Calculations on the (114) surface of tetragonal Hg2GeSiAs4 (space group I-4) with PBEsol yield a surface formation energy of 0.53 J/m2. With r2SCAN+rVV10, we obtain for trigonal Li2Ti4O9 (space group P-3c1) a cell volume per atom of 9.9 Å^3/atom. With DD-r2SCANH with spin-orbit coupling, we obtain for tetragonal AgZnGaTe3 (space group P-4) a bandgap difference (lowest direct − fundamental, DD-r2SCANH) of 0.00 eV. With r2SCAN+rVV10, we obtain for orthorhombic MgAg5Hg2 (space group Pbam) a net spin moment of 0.00 Bohr magnetons per atom. Calculations on the (0001) surface of rhombohedral V3Mo3Si2 (space group R32) with r2SCAN yield a surface formation energy of 3.09 J/m2. With r2SCAN+rVV10, we obtain for In3AsS3 (space group Cm) a calculated direct gap Eg^dir of 0.81 eV. With Meep, on r2SCAN+rVV10 with the gap of HSE06, we obtain for AgHgSbSe2 (space group P21/m) an ER of the wire-grid polarizer (WGP) at 248 nm of 23.0 dB and an optical transmission through the wire-grid polarizer (WGP) at 248 nm of 44 %. With HSE06, we obtain for SrCaMgAs2 (space group Cmc21) (temperature: 300) a maximum directional lattice thermal conductivity κ_lat at T = 300 K (BTE with HSE06 force constants) of 3.31 W/m-K, a HSE06-BTE average κ_lat at 300 K with no isotope scattering of 2.68 W/m-K, a relative contribution of four-phonon processes to the scattering of heat-carrying modes at 300 K, from the Boltzmann transport equation with HSE06 of 7.1 %, a MFP below which phonons contribute 50% of κ_lat at 300 K (HSE06, BTE) of 22.3 nm, an a-axis lattice thermal conductivity at 300 K (BTE, HSE06) of 3.31 W/m-K and a b-axis lattice thermal conductivity at 300 K (HSE06, phonon BTE) of 2.07 W/m-K.